DFT results

clean Ir(111), surface Ir atom (bonded to H and 9 Ir; level with the adsorbate-free surface's top heavy atom; one of 3 alike) beside the adsorbed product of the step OMe* → H2C=O* + H* (earlier: OMe is adsorbed alone), surface concentration Γ = 0.98 nm⁻²; PBEsol ΔSCF on r2SCAN+rVV10 geometries (remark: the product may have lower forms); BE(Ir 4f7/2) relative to the Fermi edge with single-line experimental calibration: 60.36 eV; Ir 4f7/2 core-level shift with respect to the substrate line: -0.44 eV